Computed values

Ru6GeSi2 (space group P-6) by hybrid DFT (HSE06) => theoretical band gap 0.00 eV